Computed values

reaction Al(CH3)2Cl* → Al(CH3)2* + Cl* on Al-terminated θ-CuAl2(001) precovered with 8.2 Cl per nm², slab cell with a surface area of 1.46 nm² | r2SCAN+rVV10//rev-vdW-DF2 (remark: the same calculation in rev-vdW-DF2 missed its lab check on clean surfaces' barriers; the surface itself rearranges; the layer rearranges into a higher form than its reference, and a lower one may exist; only an estimate, as no saddle converged; it binds differently on the clean surface) | ΔETS relative to the clean surface (gas-phase reference for both) 2.04 eV
reaction Ni(CH2CHCH2)(Cp)* → Ni(Cp)* + CH2CHCH2* on Si-terminated NiSi2(111) precovered with 15.6 Ni per nm², slab cell with a surface area of 1.15 nm² | RPBE//rev-vdW-DF2 (remark: DFT didn't follow the whole path; it binds differently on the clean surface) | ΔETS relative to the clean surface (gas-phase reference for both) 0.31 eV
reaction MoH2Cp2* → MoHCp2* + H* on Mo(110) precovered with 4.6 H per nm², slab cell with a surface area of 1.75 nm² | optB88-vdW//rev-vdW-DF2 (remark: the same calculation in rev-vdW-DF2 missed its lab check on clean surfaces' barriers) | ΔETS relative to the clean surface (gas-phase reference for both) 0.13 eV
reaction Ru(dmbd)(CO)3* + O* → Ru(CH3C(CH2)C(CH2)CH2)(CO)3* + OH* on Ru(10-15) precovered with 5.9 O per nm², 1.69 nm² cell, dmbd: 2,3-dimethylbutadiene | rev-vdW-DF2 (remark: this method missed its lab check on clean surfaces' barriers; the search may have missed a lower arrangement of the layer; the clean surface was searched harder than the layer; it binds differently on the clean surface; the clean surface's cell may differ in width) | ΔETS relative to the clean surface (gas-phase reference for both) 2.29 eV
reaction Ir(MeCp)(cod)* + O* → Ir(MeCp)* + cyclo[CH(O)CH2CH2CHCHCH2CH2CH]* on Ir(111) precovered with 7.4 O per nm², 1.61 nm² cell, cod: 1,5-cyclooctadiene | optB88-vdW//rev-vdW-DF2 (remark: the same calculation in rev-vdW-DF2 missed its lab check on clean surfaces' barriers; the clean surface's value is doubtful; DFT didn't follow the whole path; it binds differently on the clean surface; the clean surface's cell may differ in width) | ΔETS relative to the clean surface (gas-phase reference for both) 1.15 eV
the reaction SiHCl3* → SiHCl2* + Cl* on Si-terminated TaSi2(10-12) precovered with 7.9 Br per nm², 1.53 nm² cell | optB88-vdW//rev-vdW-DF2 (remark: the same calculation in rev-vdW-DF2 missed its lab check on clean surfaces' barriers; the layer has a lower arrangement that the search missed; the surface itself rearranges; the layer rearranges into a higher form than its reference, and a lower one may exist; may include a further rebuilding of the surface; only an estimate, as no saddle converged; it binds differently on the clean surface) | ΔETS relative to the clean surface (gas-phase reference for both) 1.98 eV
surface reaction Rh(hfac)(CO)2* -> Rh(CF3C(O)CC(CF3)O)(CO)2* + H* over the (211) facet of Rh precovered with 5.6 CO per nm², 1.78 nm² cell, hfac: hexafluoroacetylacetonate | optB88-vdW//rev-vdW-DF2 (remark: the same calculation in rev-vdW-DF2 missed its lab check on clean surfaces' barriers; it binds differently on the clean surface) | ΔETS relative to the clean surface (gas-phase reference for both) 1.11 eV
reaction Ni(CH2CHCH2)(Cp)* → Ni(CH2CHCH)(Cp)* + H* on Ni/Si-terminated NiSi(111) precovered with 2.6 N(CH3)2 per nm², slab cell with a surface area of 1.16 nm² | r2SCAN+rVV10//rev-vdW-DF2 (remark: the same calculation in rev-vdW-DF2 missed its lab check on clean surfaces' barriers; the layer rearranges into a higher form than its reference, and a lower one may exist; the barrier may be too low, as DFT didn't follow the whole path; it binds differently on the clean surface) | ΔETS relative to the clean surface (gas-phase reference for both) 0.73 eV
reaction SiO* → O* + Si* on Si-terminated Mo3Si(110) precovered with 11.8 O per nm², slab cell with a surface area of 1.35 nm² | optB88-vdW//rev-vdW-DF2 (remark: the same calculation in rev-vdW-DF2 missed its lab check on clean surfaces' barriers; the layer has a lower arrangement that the search missed; the barrier may be too high, as the path starts above the reactants' lowest state; the saddle has no imaginary mode on a rigid slab; the surface itself rearranges; the layer rearranges into a higher form than its reference, and a lower one may exist) | ΔETS relative to the clean surface (gas-phase reference for both) 1.05 eV
reaction HI* → H* + I* on Si-terminated PtSi(011) (axes b < a < c) precovered with 6.3 I per nm², slab cell with a surface area of 1.58 nm² | r2SCAN+rVV10//rev-vdW-DF2 (remark: the same calculation in rev-vdW-DF2 missed its lab check on clean surfaces' barriers; the surface itself rearranges; the clean surface's value is doubtful) | ΔETS relative to the clean surface (gas-phase reference for both) 0.88 eV
the reaction H2* + Cl* → HCl* + H* on Co/Si-terminated CoSi(100) precovered with 8.5 Cl per nm², 1.17 nm² cell | optB88-vdW//rev-vdW-DF2 (remark: the same calculation in rev-vdW-DF2 missed its lab check on clean surfaces' barriers; the barrier may be too high, as the path starts above the reactants' lowest state; the surface itself rearranges; it binds differently on the clean surface; the clean surface's value is doubtful) | ΔETS relative to the clean surface (gas-phase reference for both) 1.67 eV
the reaction Si2Cl6* → SiCl2SiCl3* + Cl* on Si-terminated tetragonal MoSi2(112) precovered with 4.8 Br per nm², 1.24 nm² cell | r2SCAN+rVV10//rev-vdW-DF2 (remark: the same calculation in rev-vdW-DF2 missed its lab check on clean surfaces' barriers; the surface itself rearranges; the layer rearranges into a higher form than its reference, and a lower one may exist; the saddle is mainly another motion than the bond's breaking; the clean surface's value is doubtful) | ΔETS relative to the clean surface (gas-phase reference for both) 1.50 eV
the reaction TaBr* → Ta* + Br* on Al-terminated Al3Ta(110) precovered with 2.9 I per nm², 1.4 nm² cell | rev-vdW-DF2 (remark: this method missed its lab check on clean surfaces' barriers) | ΔETS relative to the clean surface (gas-phase reference for both) -1.06 eV
the reaction Ni(tmeda)Cl2* → NiCl2* + tmeda* on Al/Ni-terminated NiAl(110) precovered with 7.3 CH3 per nm², 1.64 nm² cell, tmeda: tetramethylethylenediamine | rev-vdW-DF2 (remark: this method missed its lab check on clean surfaces' barriers; the clean surface's value is doubtful; DFT didn't follow the whole path; it binds differently on the clean surface) | ΔETS relative to the clean surface (gas-phase reference for both) 0.82 eV
the reaction SiH2I2* → SiH2I* + I* on Si-terminated tetragonal WSi2(112) precovered with 12.9 O per nm², 1.24 nm² cell | optB88-vdW//rev-vdW-DF2 (remark: the same calculation in rev-vdW-DF2 missed its lab check on clean surfaces' barriers; the surface itself rearranges; may include a further rebuilding of the surface; only an estimate, as no saddle converged; it binds differently on the clean surface) | ΔETS relative to the clean surface (gas-phase reference for both) 1.08 eV
reaction TiCpCl3* → TiCpCl2* + Cl* on Si-terminated C54-TiSi2(111) precovered with 3.3 (Cp) per nm², slab cell with a surface area of 1.82 nm² | RPBE//rev-vdW-DF2 (remark: only an estimate, as no saddle converged; the clean surface's cell may differ in width; it binds differently on the clean surface) | ΔETS relative to the clean surface (gas-phase reference for both) -0.08 eV